Simulation summary

Q: What does r²SCAN+rVV10 give for the reaction In-O + HBr → In-Br + H-O of one molecule with one In-O bond in In₂O₃ in the amorphous state (at one 2.23 Å bond picked as typical, with the attacked In bonded to 6 O, and the leaving O to 4 In at angles of 101°, 103° and 114° to the bond, in the product) (remark: a learned potential made the glass; other bonds change too; the molecule falls apart with no barrier; the attacked bond doesn't fully break; the gap nearly closes, so one determinant may be unreliable)?
A: The q_Bader(attacked In) is 1.92 e, the net atomic charge of the leaving O from Bader analysis is -1.32 e, the Bader charge of the molecule-derived Br is -0.54 e and the partial charge (Bader) on the transferred H is 0.64 e.

Task: estimate the r²SCAN+rVV10 result for the reaction In-O + H2 → In-H + H-O of one molecule with one In-O bond in InGaZnO₄ in the amorphous state (at one 2.19 Å bond picked as typical, with the attacked In bonded to 6 O, and the leaving O to 4 In at angles of 108°, 112° and 139° to the bond, in the product) (remark: a learned potential made the glass; other bonds change too; reducing the cations instead may be far more favourable).
Answer: q_Bader(attacked In) 1.71 e, net atomic charge of the leaving O from Bader analysis -1.30 e, Bader charge on the attacking H atom of the molecule -0.34 e and partial charge (Bader) on the transferred H 0.57 e